{"formula": "zinc-blende CdS", "sg": "F-43m", "case": "Sc on Cd's site, with the pure elements as reservoirs", "xc": "rev-vdW-DF2 with HSE06 band edges", "remark": "not checked against measurements", "formation energy with Fermi level in mid gap [eV]": -3.01, "most stable charge with Fermi level in mid gap [e]": 1}
{"formula": "a-InGaZnO4 obtained at a quenching rate of 3 K ps⁻¹", "case": "In atom (neighbours O at 2.07, 2.11, 2.13, 2.20, 2.39 and 2.40 Å; nearest metal Zn at 2.84 Å; 5.5 Å from the defect) at an O vacancy with one H 2.8 Å away (charge 0; as H on metal; the missing O was bonded to 1 Ga and 3 Zn; the metals nearest to the vacant site are Zn at 1.9 Å, In at 2.2 Å, Zn at 2.6 Å, Zn at 2.7 Å and Zn at 3.1 Å)", "xc": "LAK on r2SCAN geometries", "remark": "not checked against measurements; a learned potential made the glass; it may ionize in a larger cell; the isotropic part lacks core polarization; this form is never the stable one in HSE06", "isotropic ¹¹⁵In hyperfine coupling [MHz]": 62.6, "principal ¹¹⁵In hyperfine value (smallest in size) [MHz]": 60.7, "principal ¹¹⁵In hyperfine value (middle in size) [MHz]": 60.8, "principal ¹¹⁵In hyperfine value (largest in size) [MHz]": 66.2}
{"formula": "amorphous indium gallium zinc oxide with an atomic ratio of In:Ga:Zn = 2:3:1", "case": "O atom (neighbours Ga at 1.80 Å (which has 4 O), Zn at 1.98 Å (4 O), In at 2.09 Å (5 O); 2.94 Å from the defect) at interstitial H (charge -1; as H on metal; nearest metals In at 2.0 Å, In at 2.0 Å, Ga at 2.6 Å, Zn at 3.2 Å and In at 3.3 Å)", "xc": "HSE06 on r2SCAN geometries", "remark": "such values missed their lab check; a learned potential made the glass; usually not the lowest form at this charge", "quadrupole coupling C_Q of ¹⁷O [MHz]": -5.36, "field-gradient asymmetry η": 0.71}
{"formula": "intermediate of the gas-phase ligand exchange Rh(EtCp)(cod) + AlH3 → RhH(cod) + AlH2(EtCp)", "case": "singlet, with both the old and the new bonds; cod: 1,5-cyclooctadiene", "xc": "ωB97X-D3(BJ)", "Rh-C distance (bond that the reaction breaks) [Å]": 2.26, "Rh-C Mayer bond order (bond that the reaction breaks)": 0.68, "Al-H distance (bond that the reaction breaks) [Å]": 1.75, "Al-H Mayer bond order (bond that the reaction breaks)": 0.43, "Rh-H distance (bond that the reaction forms) [Å]": 1.63, "Rh-H Mayer bond order (bond that the reaction forms)": 0.53}
{"formula": "amorphous In-Zn mixed oxide with a molar In-to-Zn ratio of 1:3", "case": "Zn atom (bonded to 4 O; 2.87 Å from the defect) at an O vacancy (charge +2; the missing O was bonded to 1 In and 3 Zn; nearest metals Zn at 2.4 Å, In at 2.4 Å, Zn at 2.5 Å, Zn at 2.7 Å and Zn at 2.9 Å)", "xc": "LAK on r2SCAN geometries", "remark": "such values missed their lab check; a learned potential made the glass", "quadrupole coupling C_Q of ⁶⁷Zn [MHz]": 31.9}
{"formula": "clean InP(110)", "case": "etch step SF6(g) → 2 F (each on 1 In) + SF4 (near the surface, with no covalent bond to it) (SF6 breaking its S-F bond), periodic surface cell, 1.47 nm² in area", "xc": "rev-vdW-DF2//r2SCAN+rVV10", "remark": "not checked against measurements; a spin crossing wasn't calculated; its electronic state is in doubt", "reverse barrier [eV]": 1.45}
{"formula": "amorphous Ga-Zn mixed oxide with a molar Ga-to-Zn ratio of 2:1", "case": "Ga atom (bonded to 4 O; 1.97 Å from the defect) at an O vacancy with two H 3.4 and 5.8 Å away (charge +2; as one H on metal and a hydroxyl; the missing O was bonded to 2 Ga and 1 Zn; the metals nearest to the vacant site are Ga at 1.7 Å, Ga at 2.0 Å, Zn at 2.2 Å, Ga at 3.3 Å and Zn at 3.4 Å)", "xc": "r2SCAN", "remark": "not checked against measurements; a learned potential made the glass; includes a lasting rearrangement of the glass; without the cell's charged background, about 0.2 eV higher per unit of positive charge; with the core hole its sign may differ", "initial-state Ga 1s binding-energy shift (relative to its element's mean in the defect-free film) [eV]": 0.51, "initial-state Ga 1s binding-energy shift (relative to the same atom without the defect) [eV]": 0.38}
{"formula": "Si(100) 2×1 with both atoms of every dimer bearing one Cl", "case": "etch step Cl(g) → Cl (on its neighbour Si), with the surface's C-Si (the named bond) parted (the first reaction of Cl• near the C-Si dimer bond of (*Si)2(*SiCl)CCl; C in place of the reacting Si atom), periodic surface cell, 1.18 nm² in area", "xc": "HSE06-D3(BJ)//r2SCAN+rVV10 with a ωB97M-V cluster correction", "remark": "r2SCAN+rVV10 missed its lab check on barriers; another bond may react more easily; semilocal DFT tends to lower or remove radicals' barriers; the etchant has already bound at the start; the saddle may be that of another motion; without the halogen atom's spin-orbit coupling", "transition-state energy (relative to the separated reactants) [eV]": -0.15}
{"formula": "wurtzite GaN", "case": "Fe_Ga-In_Ga associate, charge +1, spin 2, about Cs symmetry, nucleus: Ga with 4 N at 1.93 to 1.96 Å, 3.24 Å from the atom with the most spin, mean of 2 alike", "xc": "HSE06", "remark": "the isotropic part lacks core polarization", "principal ⁶⁹Ga hyperfine value (smallest in size) [MHz]": 10.5, "principal ⁶⁹Ga hyperfine value (middle in size) [MHz]": 11.2, "principal ⁶⁹Ga hyperfine value (largest in size) [MHz]": 16.2}
{"formula": "bare zinc-blende ZnS(110)", "case": "surface Zn atom (bonded to 3 S, and to Cl of the adsorbate; 0.3 Å below the adsorbate-free surface's top heavy atom) beside intact adsorbed SiMe3Cl, coverage = 0.82/nm2", "xc": "r2SCAN ΔSCF on r2SCAN+rVV10 geometries", "remark": "its lab check passed, but had no case like this; its calibration, in a metal, may not carry over", "core-level Zn 2p3/2 binding energy (from the vacuum level of the adsorbate-free surface, calibrated to one measured line) [eV]": 1027.39}
{"formula": "Mg-substituted SiGe (F-43m, Si-site dopant fraction 6.25%, dopant concentration 1.5×10²¹ cm⁻³)", "case": "ordered alloy phase, periodic dopants in the neutral charge state, lattice vectors of the r2SCAN-relaxed undoped host", "xc": "r2SCAN", "remark": "not checked against measurements", "mean linear lattice strain if the cell were freed [%]": 0.493, "linear lattice strain per dopant density [Å³]": 3.37, "theoretical change in the band gap from the dopants' lattice strain alone [eV]": 0.023}
{"formula": "OH⁻-induced Si-O bond cleavage of the Si(CF3)(OH)2-OSiH3 cluster (low-k film or silane monolayer model) in aqueous solution", "case": "3 additional explicit water molecules, 1 M etchant, associative pathway, not the lowest path found", "xc": "LC-ωPBE-D3(BJ)/SMD//B3LYP-D4", "remark": "this method missed its lab check", "Gibbs energy barrier at 25 °C (largest rise from the reactants or any minimum reached first) [kJ/mol]": 50.5}
{"formula": "4H-SiC (P63mc) with a substitutional V concentration of 3.0×10²¹/cm³ (6.25% of Si lattice sites)", "case": "periodic array of neutral dopants, site beside 4 C (quasi-cubic), at the undoped r2SCAN lattice, no spin-orbit coupling", "xc": "r2SCAN", "remark": "not checked against measurements", "share of the conduction band edge on V [%]": 22, "spin splitting of the conduction band edge (minority minus majority) [eV]": -0.013}
{"formula": "cubic ordered Ga0.875Al0.125As", "sg": "F-43m", "case": "Y_Ga, ordered-alloy host, Wyckoff position 24g, coordinated by 4 As atoms (mean bond length 2.46 Å)", "xc": "r2SCAN", "Bader charge of the Y atom (defect charge 0) [e]": 1.80}
{"formula": "amorphous Ga-Zn mixed oxide with a molar Ga-to-Zn ratio of 5:1", "case": "Ga atom (bonded to 5 O at 1.85 to 2.06 Å), non-defective cell, melt-quench realization 3", "xc": "r2SCAN", "remark": "such values missed their lab check; a learned potential made the glass; the sign means little, as η is near 1", "quadrupole coupling C_Q of ⁷¹Ga [MHz]": -13.4, "field-gradient asymmetry η": 0.90}
{"formula": "OH-terminated α-cristobalite SiO2(101) with 4.9 OH nm⁻² as single silanols", "case": "reaction Mg-O-H* + SiCl4 → Mg-O-SiCl3* + HCl (next cycle's ligand exchange; following O-H* + MgCp2 → O-Mg(C5H5)* + CpH and then O-Mg(C5H5)* + H2O → O-Mg(OH)* + CpH; the grafted Mg is bonded to two O and one OH of the surface), simulation box cross-sectional area: 1.63 nm2", "xc": "transition-state theory on HSE06-D3(BJ)//r2SCAN+rVV10 with a ωB97M-V cluster correction", "remark": "r2SCAN+rVV10 missed its lab check on barriers; a higher saddle may lie on the way; the products lie above the transition state; the starting surface has a lower form", "log10 of the rate constant of crossing the barrier in s⁻¹ (from an intermediate, 100 °C)": 5.6, "log10 of the rate constant of crossing the barrier in s⁻¹ (from an intermediate, 200 °C)": 7.0, "log10 of the rate constant of crossing the barrier in s⁻¹ (from an intermediate, 300 °C)": 7.8, "log10 of the rate constant of crossing the barrier in s⁻¹ (from an intermediate, 400 °C)": 8.5}
{"formula": "zincblende CdTe", "sg": "F-43m", "case": "Ru_Cd, spin state with total moment 3 μB for defect charge +1 and 4 μB for defect charge 0, metastable form of the defect at charge +1", "xc": "DD-r2SCAN", "remark": "a lower electronic state was found; from an extrapolated curve; such barriers missed their lab check, and real ones can be far lower", "Marcus capture barrier (electron capture at charge +1) [eV]": 1.93, "classical capture barrier from the configuration-coordinate curves (hole capture at charge 0) [eV]": 0.00, "Marcus capture barrier (hole capture at charge 0) [eV]": 0.00}
{"formula": "hydroxylated monoclinic-phase HfO2(-111) at 2.3 terminal plus 2.3 bridging OH per nm²", "case": "reaction OH* + EtOH → OEt* + H2O (surface group's replacement), simulation box cross-sectional area: 1.31 nm2", "xc": "r2SCAN+rVV10", "remark": "the saddle covers only part of the step; charges from the smooth valence density", "Bader charge of the reacting Hf atom at the transition state [e]": 2.67, "Bader charge of the reacting H atom at the transition state [e]": 0.69}
{"formula": "interstitial O near the interface of monoclinic HfO2(001) on amorphous SiO2", "case": "5.1 Å into the monoclinic HfO2 from interface 2, bonded to 3 Hf + 1 O at charge +2, bonded to 3 Hf at charge -2", "xc": "HSE06", "remark": "one site in one model; a metastable level; the defect moves or rebonds away from this site; this method missed its lab check", "transition level above valence band of amorphous SiO2 (0/-1) [eV]": 2.67, "transition level below conduction band of amorphous SiO2 (0/-1) [eV]": 4.80, "transition level above valence band of monoclinic HfO2 (-1/-2) [eV]": 1.58, "transition level below conduction band of monoclinic HfO2 (-1/-2) [eV]": 4.10, "transition level above valence band of amorphous SiO2 (-1/-2) [eV]": 2.14, "transition level below conduction band of amorphous SiO2 (-1/-2) [eV]": 5.33}
{"formula": "4H-SiC", "sg": "P63mc", "case": "S on C's site next to interstitial N, in its lowest form at each charge", "xc": "DD-r2SCAN", "remark": "not checked against measurements", "relaxation volume (charge -1, Fermi level at the valence band top) [Å³]": 20.9, "relaxation volume (charge -1, Fermi level at the conduction band bottom) [Å³]": 20.4, "slope of the formation energy with tensile biaxial strain in the (001) plane (charge -1, Fermi level at the valence band top) [meV/%]": -488, "slope of the formation energy with tensile strain under uniaxial stress along [100] (charge -1, Fermi level at the valence band top, minimum over orientations) [meV/%]": -203, "slope of the formation energy with tensile strain under uniaxial stress along [100] (charge -1, Fermi level at the valence band top, maximum over orientations) [meV/%]": -178}
{"formula": "amorphous indium gallium zinc oxide with an atomic ratio of In:Ga:Zn = 3:2:1", "case": "O atom (bonded to 3 In and 1 Ga; 3.61 Å from the defect) at an O vacancy holding one H (charge -1; as H on metal; the missing O was bonded to 2 In and 1 Ga; nearest metals Ga at 1.7 Å, In at 1.8 Å, In at 2.2 Å, Ga at 3.1 Å and Ga at 3.4 Å)", "xc": "LAK on r2SCAN geometries", "remark": "such values missed their lab check; a learned potential made the glass; it may ionize in a larger cell; metals trap two of the electrons, and in HSE06 such forms are almost never as stable as charge +1", "quadrupole coupling C_Q of ¹⁷O [MHz]": -1.90}
{"formula": "pristine β-Si3N4(0001)", "case": "band of the antisymmetric N-C stretch of CH3 bonded to N (mixed with the rock of CH3 bonded to N; one mode per cell) at the reacting site after the step SiMe3(NMe2) → SiMe3* + NMe2*, computational cell 1.5 nm² in area", "xc": "rev-vdW-DF2", "remark": "not checked against measurements; the product may have lower forms", "infrared intensity (per cell, field normal to the surface) [km/mol]": 0.0}
{"formula": "O_i defect in amorphous Ga-Zn oxide, cation ratio Ga:Zn = 1:2", "case": "E_F at the CBM, referenced to ½O2", "xc": "r2SCAN", "remark": "a learned potential made the glass; not checked against measurements, and a related check on crystals missed", "standard deviation over sites of the formation energy (charge 0) [eV]": 0.26, "standard deviation over sites of the formation energy (charge -2) [eV]": 0.25}
{"formula": "beta-Ga2O3", "sg": "C2/m", "case": "Ti_Ga-Zn_Ga associate, charge +1, spin 1/2, on the Ga site with 4 O at a mean 1.84 Å and the Ga site with 6 O at a mean 2.00 Å, about C1 symmetry, nucleus: Ga with 4 O at 1.82 to 1.87 Å, 3.24 Å from the atom with the most spin", "xc": "PBEsol on HSE06 geometries", "remark": "the sign means little, as η is near 1", "quadrupole coupling eQVzz/h of ⁶⁹Ga [MHz]": 17.9}
{"formula": "α-Al2O3", "sg": "R-3c", "case": "Hf on Al's site next to La on Al's site, in its lowest form at each charge", "xc": "HSE06", "remark": "the supercell may bias an open shell's anisotropy; not checked against measurements", "change in formation energy at a hydrostatic volume change of -1.5% (charge 0) [meV]": 738, "change in formation energy at a hydrostatic volume change of +1.5% (charge 0) [meV]": -718, "change in formation energy at -2% biaxial strain in the (001) plane (charge 0) [meV]": 2048, "change in formation energy at +2% biaxial strain in the (001) plane (charge 0) [meV]": -1927, "change in formation energy at -1% strain under uniaxial stress along [100] in the most favourable orientation (charge 0) [meV]": 349, "change in formation energy at +1% strain under uniaxial stress along [100] in the most favourable orientation (charge 0) [meV]": -347}
{"formula": "Si-for-C substitution in the near-interface region of the SiO2/4H-SiC(11-20) stack", "case": "at a depth of 6.8 Å in the 4H-SiC from interface 1, site bound to 4 Si", "xc": "HISS", "remark": "one site in one model; shallow levels aren't counted", "stable charge with the Fermi level at the VBM of 4H-SiC [e]": 1, "stable charge with the Fermi level at the CBM of 4H-SiC [e]": 0.00}
{"formula": "amorphous In-Ga oxide (In:Ga = 1:5)", "case": "O atom (bonded to 3 Ga at 1.86 to 1.95 Å) (the higher in coupling of 2 such), defect-free, quenched sample 7", "xc": "r2SCAN", "remark": "such values missed their lab check; a learned potential made the glass", "quadrupole coupling C_Q of ¹⁷O [MHz]": 5.37, "field-gradient asymmetry η": 0.38}
{"formula": "pristine Co(0001)", "case": "C atom (bonded to H and 2 C, and to 2 Co of the surface) of intact adsorbed CoCp2, coverage = 1.19/nm2", "xc": "r2SCAN ΔSCF on r2SCAN+rVV10 geometries", "remark": "its lab check passed, but had no case like this; partly dissociated, with a bond stretched by over 18%; at best metastable, as a reacted form is lower", "core-level C 1s binding energy (from the Fermi level, calibrated to one measured line) [eV]": 284.57}
{"formula": "B1 MgO", "case": "Li_Mg-H_i associate, charge state -1, total spin 1/2, approximate point group C3v", "xc": "r2SCAN on HSE06 geometries", "remark": "this charge is never the stable one", "net spin on all the H atoms [electrons]": 0.52, "net spin on all the Li atoms [electrons]": 0.01, "net spin on all the Mg atoms [electrons]": 0.02, "net spin on all the O atoms [electrons]": 0.45}
{"formula": "monoclinic ZrO2", "sg": "P21/c", "case": "Pt on Zr's site, charge +1, spin 1/2, about C1 symmetry, nucleus: Zr with 7 O at 2.04 to 2.34 Å, 2.34 Å from the atom with the most spin", "xc": "HSE06", "net spin on the atom (in its Voronoi cell) [electrons]": -0.007, "net s spin on the atom (in its PAW sphere) [electrons]": -0.001, "net d spin on the atom (in its PAW sphere) [electrons]": -0.005}
{"formula": "Ta2N", "sg": "P-3m1", "case": "free-standing 0.49 nm thick (0001) film, 3 atomic layers, both faces Ta-terminated and cut 1.26 Å above the next N layer, 300 K, current along [11-20]", "xc": "RPBE on rescaled r2SCAN geometries", "remark": "not checked against measurements", "ballistic conductance per width (Fermi level shifted by -0.2 eV) [G₀/nm]": 5.06, "ballistic conductance per width (Fermi level shifted by -0.1 eV) [G₀/nm]": 5.27, "ballistic conductance per width (Fermi level shifted by +0.1 eV) [G₀/nm]": 5.93, "ballistic conductance per width (Fermi level shifted by +0.2 eV) [G₀/nm]": 6.18}
{"formula": "reaction Mo((CH3)3CN)2(N(CH3)2)2* → Mo(CH3C(CH2)(CH3)N)((CH3)3CN)(N(CH3)2)2* + H* on Mo(321) precovered with 3.0 N(CH3)2 per nm²", "case": "slab area 1.67 × 10⁻¹⁴ cm² per cell", "xc": "harmonic transition-state theory on rev-vdW-DF2", "remark": "this method missed its lab check on clean surfaces' barriers; any barrier to entering the layer is left out; may be too fast, as any rise to the separated fragments isn't counted", "log10 of the reaction probability per collision from the gas (300 °C, if the layer doesn't block it)": -12.0}